Computed values

Crystal & System & Method & Remark & C_Q(¹¹⁵In) [MHz] & Asymmetry parameter η of the electric field gradient tensor \\
\hline
amorphous ternary oxide containing indium and zinc in a mole ratio of 5 to 1 & In atom (bonded to 5 O; 3.39 Å from the defect) at an O vacancy holding one H (charge +1; as H on metal; the missing O was bonded to 3 In; nearest metals In at 2.0 Å, In at 2.3 Å, In at 2.3 Å, Zn at 3.0 Å and In at 3.4 Å) & r²SCAN & such values missed their lab check, which had only other elements; a learned potential made the glass & -128 & 0.76 \\